First-principles data

* gas-phase dissociative ionization e⁻ + GaMe3(py) → GaMe3⁺ + pyridine + 2 e⁻, py: pyridine: ωB97M-V//ωB97X-D3(BJ) (remark: not checked against measurements) thermochemical threshold at 0 K 9.34 eV
* dissociative electron ionization of gas-phase W(CO)$_4$(thf) in which the charge goes to the released oxolane, with neutral W(CO)$_4$ and 2 outgoing electrons, thf: tetrahydrofuran: ωB97M-V//ωB97X-D3(BJ) (remark: not checked against measurements) thermochemical threshold at 0 K 10.77 eV
* gas-phase dissociative electron attachment e⁻ + P(OH)(OiPr)2 → P(OH)(OiPr)⁻ (as loosely held pieces) + OiPr: B2GP-PLYP-D3(BJ)//ωB97X-D3(BJ) (remark: not checked against measurements; a ground state's spin is unsure) thermochemical threshold at 0 K 3.43 eV
* the gas-phase dissociative ionization e⁻ + Hf(OMe)4(py) → Hf(OMe)4 + pyridine⁺ + 2 e⁻, py: pyridine: ωB97M-V//ωB97X-D3(BJ) (remark: not checked against measurements) thermochemical threshold at 0 K 9.79 eV
* the gas-phase dissociative electron attachment e⁻ + RhCp(CO)(thf) → Rh(CO)(thf) + Cp⁻, thf: tetrahydrofuran: PBE0-D3(BJ)//ωB97X-D3(BJ) (remark: not checked against measurements) thermochemical threshold at 0 K 1.09 eV
* gas-phase ion-pair formation e⁻ + Ge(allyl)Cl3 → Ge(allyl)Cl2⁺ + Cl⁻ + e⁻: CCSD(T)//ωB97X-D3(BJ) (remark: not checked against measurements) thermochemical threshold at 0 K 7.99 eV
* gas-phase dissociative ionization e⁻ + Co(MeCp)H → CoH⁺ + MeCp + 2 e⁻: CCSD(T)//ωB97X-D3(BJ) (remark: not checked against measurements) thermochemical threshold at 0 K 11.52 eV
* gas-phase dissociative ionization e⁻ + Pt(CO)2(NCMe) → Pt(CO)2⁺ + MeCN + 2 e⁻, NCMe: acetonitrile: r2SCAN-D4//ωB97X-D3(BJ) (remark: not checked against measurements) thermochemical threshold at 0 K 9.95 eV
* the gas-phase dissociative ionization e⁻ + Co(CO)2(NO)(py) → Co(CO)2(py) + NO⁺ + 2 e⁻, py: pyridine: ωB97M-V//ωB97X-D3(BJ) (remark: not checked against measurements; far from the other functionals; spin-contaminated) thermochemical threshold at 0 K 11.12 eV
* the gas-phase dissociative electron attachment e⁻ + V(NtBu)H3 → VH3⁻ + NtBu: PBE0-D3(BJ)//ωB97X-D3(BJ) (remark: not checked against measurements; the double hybrid and the other functionals disagree) thermochemical threshold at 0 K 2.45 eV
* gas-phase dissociative ionization e⁻ + Co(CO)(NO)(py) → Co(CO)(NO)⁺ + pyridine + 2 e⁻, py: pyridine: B2GP-PLYP-D3(BJ)//ωB97X-D3(BJ) (remark: not checked against measurements) thermochemical threshold at 0 K 7.99 eV
* the gas-phase dissociative electron attachment e⁻ + Ti(NHMe)(NMe2)3 → Ti(NHMe)(NMe2)2 + NMe2⁻: r2SCAN-D4//ωB97X-D3(BJ) (remark: not checked against measurements) thermochemical threshold at 0 K 2.90 eV
* dissociative electron ionisation of an isolated GaCl$_2$(NiPr$_2$) molecule giving neutral GaCl(NiPr$_2$), Cl⁺ and 2 outgoing electrons: r2SCAN-D4//ωB97X-D3(BJ) (remark: not checked against measurements) thermochemical threshold at 0 K 17.31 eV
* gas-phase dissociative ionization e⁻ + BMe2(SMe) → BMe2 + SMe⁺ (rearranged) + 2 e⁻: PBE0-D3(BJ)//ωB97X-D3(BJ) (remark: not checked against measurements) thermochemical threshold at 0 K 12.47 eV
* dissociative electron attachment to gas-phase AsH$_2$(NiPr$_2$) forming NiPr$_2$⁻ and AsH$_2$: ωB97M-V//ωB97X-D3(BJ) (remark: not checked against measurements) thermochemical threshold at 0 K 1.42 eV
* the gas-phase dissociative electron attachment e⁻ + Zr(OMe)4(NCMe) → Zr(OMe)3(NCMe) + OCH3⁻, NCMe: acetonitrile: B2GP-PLYP-D3(BJ)//ωB97X-D3(BJ) (remark: not checked against measurements) thermochemical threshold at 0 K 2.75 eV
* gas-phase dissociative ionization e⁻ + Ge(Me-amd)2 → Ge(Me-amd) + Me-amd⁺ (rearranged) + 2 e⁻, Me-amd: N,N'-dimethylacetamidinato: ωB97M-V//ωB97X-D3(BJ) (remark: not checked against measurements) thermochemical threshold at 0 K 11.25 eV
* e⁻ + GeF(hmds) → GeF + hmds⁻ (gas-phase DEA), hmds: bis(trimethylsilyl)amido: PBE0-D3(BJ)//ωB97X-D3(BJ) (remark: not checked against measurements) thermochemical threshold at 0 K 1.51 eV
* dissociative electron attachment to gas-phase MgCl(NiPr$_2$) forming NiPr$_2$⁻ and MgCl: ωB97M-V//ωB97X-D3(BJ) (remark: not checked against measurements) thermochemical threshold at 0 K 2.39 eV
* gas-phase dissociative electron attachment e⁻ + TiCl3(hmds) → TiCl2(hmds)⁻ + Cl, hmds: bis(trimethylsilyl)amido: r2SCAN-D4//ωB97X-D3(BJ) (remark: not checked against measurements) thermochemical threshold at 0 K 3.00 eV
* gas-phase dissociative ionization e⁻ + Se(NHMe)(NEtMe) → Se(NEtMe)⁺ + NHMe + 2 e⁻: ωB97M-V//ωB97X-D3(BJ) (remark: not checked against measurements) thermochemical threshold at 0 K 9.61 eV
* gas-phase ion-pair formation e⁻ + Zr(NMe2) → Zr⁻ + NMe2⁺ (rearranged) + e⁻: r2SCAN-D4//ωB97X-D3(BJ) (remark: not checked against measurements; a ground state's spin is unsure; an atom's spin-orbit lowering may be too small) thermochemical threshold at 0 K 8.73 eV
* gas-phase dipolar dissociation e⁻ + [MgF$_2$]2 → MgF$_2$⁺ + MgF$_2$⁻ + e⁻: CCSD(T)//ωB97X-D3(BJ) (remark: not checked against measurements) thermochemical threshold at 0 K 14.91 eV
* the gas-phase dissociative electron attachment e⁻ + Nb(O)Et3 → Nb(O)Et2⁻ (rearranged) + C2H5: r2SCAN-D4//ωB97X-D3(BJ) (remark: not checked against measurements; a ground state's spin is unsure) thermochemical threshold at 0 K 1.97 eV